Calculated properties

HISS run on m-hafnium oxide, B_{Hf} center, net spin moment: 1 μB for charge 0, 0 μB for charge -1 (remark: it has rearranged away from the named sites; the host also self-traps holes; such barriers missed their lab check, and real ones can be far lower) finished: classical activation energy for hole capture at charge -1, from the CC diagram = 0.00 eV, Marcus barrier for hole capture in charge state -1 = 0.00 eV